Calculated properties

r²SCAN+rVV10 predicts that cubic yttrium dihydride (110)/tetragonal tungsten trioxide (001) (remark: this method failed a lab check: work of separation) has a work of separation of 2.55 J/m².

r²SCAN+rVV10 gives Pnma ZrPtGe(100) on P4mm BaTiO3(100) (remark: this method failed a lab check: work of separation) a work of separation of 3.43 J/m².

r²SCAN+rVV10 gives Pm-3m CoAl(110) on P63/mmc TiSe(10-10) a work of separation of 1.80 J/m², a shortest distance across of 2.24 Å and a contact potential of 1.02 eV.

r²SCAN+rVV10 predicts that the molybdenum dioxide (100)–nickel(111) interface (remark: this method failed its lab check) has a work of separation of 1.94 J/m², a work of adhesion (at most twice the metal's surface energy) of 1.94 J/m² and a contact angle of 103 degrees.

r²SCAN+rVV10 predicts that cubic cesium lead chloride (110)/cubic RbHgF₃(110) has a work of separation of 0.55 J/m², a shortest distance across of 2.32 Å and an interface dipole of -0.19 eV.

r²SCAN+rVV10 gives tetragonal boron arsenate (100)/cubic gallium nitride (100) a work of separation of 2.31 J/m², a shortest distance across of 1.45 Å and an interface dipole of -0.66 eV.

r²SCAN+rVV10 gives Fm-3m TbAs(100) on P4/mmm NbIr(101) a work of separation of 2.27 J/m², a shortest distance across of 2.49 Å and a contact potential of -0.34 eV.

r²SCAN+rVV10 predicts that tetragonal Nb₃Si(110)/α-W(110) has a work of separation of 5.73 J/m², a shortest distance across of 2.60 Å and a contact potential of -0.64 eV.

r²SCAN+rVV10 predicts that monoclinic neodymium disulfide (100)/cubic boron arsenide (110) has a work of separation of 0.56 J/m², a shortest distance across of 1.96 Å and an interface dipole of -0.35 eV.

r²SCAN+rVV10 predicts that tetragonal calcium peroxide (001)/rhombohedral gallium oxide (011̄2) has a work of separation of 0.84 J/m², a shortest distance across of 1.98 Å and an interface dipole of -0.29 eV.

r²SCAN+rVV10 gives the B-terminated scandium diboride (112̄1)–lanthanum(001) interface a work of separation of 3.46 J/m², a work of adhesion (at most twice the metal's surface energy) of 1.68 J/m², a contact angle of 0 degrees and a spacing of 1.74 Å.

r²SCAN+rVV10 gives monoclinic cobalt monogermanide (100)/tetragonal tantalum dioxide (100) a work of separation of 1.70 J/m², a shortest distance across of 1.94 Å and a contact potential of 0.05 eV.

r²SCAN+rVV10 gives hexagonal tungsten mononitride (101̄0)/defect chalcopyrite zinc aluminum telluride (100) (remark: this method failed a lab check: work of separation) a work of separation of 0.67 J/m².

r²SCAN+rVV10 predicts that P21/c As2S3(010) on Fm-3m Cs2PbCl6(110) has a work of separation of 0.14 J/m², a shortest distance across of 3.16 Å and an interface dipole of -0.04 eV.

r²SCAN+rVV10 predicts that MAX-phase Ti₂GaN(0001)/CsCl-type TmTl(111) has a work of separation of 2.92 J/m², a shortest distance across of 2.90 Å and a contact potential of 0.64 eV.

r²SCAN+rVV10 gives the diamond-structured carbon(110)–nickel monoaluminide (110) interface (remark: this method failed its lab check) a work of separation of 3.87 J/m², a work of adhesion (at most twice the metal's surface energy) of 3.87 J/m² and a contact angle of 20 degrees.

r²SCAN+rVV10 predicts that P-3m1 La2O3(0001) on Fm-3m NaBr(110) has a work of separation of 0.50 J/m², a shortest distance across of 2.26 Å and an interface dipole of 0.23 eV.

r²SCAN+rVV10 predicts that wurtzite-stannite Cu₂MgSiSe₄(010)/hexagonal zinc sulfide (101̄0) [4H polytype] has a work of separation of 0.51 J/m², a shortest distance across of 2.27 Å and an interface dipole of -0.24 eV.

r²SCAN+rVV10 predicts that cubic indium arsenide (110)/tetragonal InGaSb₂(100) [zincblende (110)] has a work of separation of 1.27 J/m², a shortest distance across of 2.48 Å and an interface dipole of 0.03 eV.

r²SCAN+rVV10 gives In(101) on SiC(11−20) (4H structure) (remark: this method failed its lab check) a work of separation of 1.67 J/m², a work of adhesion (at most twice the metal's surface energy) of 1.03 J/m² and a contact angle of 0 degrees. In experiments on In on SiC, the work of adhesion is 0.175 J/m² (1073 K, liquid metal).

r²SCAN+rVV10 predicts that NaCl-type holmium nitride (100)/tetragonal manganese(II) fluoride (110) has a work of separation of 0.70 J/m², a shortest distance across of 2.34 Å and an interface dipole of -0.05 eV.

r²SCAN+rVV10 gives rhombohedral nickel bromide (0001)/rhombohedral SrCeN₂(101̄4) a work of separation of 0.55 J/m², a shortest distance across of 3.29 Å and an interface dipole of 1.81 eV.

r²SCAN+rVV10 gives the Co-terminated cobalt monosilicide (111)–tantalum(110) interface (remark: this method failed its lab check) a work of separation of 4.44 J/m², a work of adhesion (at most twice the metal's surface energy) of 4.44 J/m² and a contact angle of 56 degrees.

r²SCAN+rVV10 predicts that hexagonal LaCu₂(101̄1)/cubic yttrium phosphide (100) has a work of separation of 1.66 J/m², a shortest distance across of 2.25 Å and a contact potential of -1.15 eV.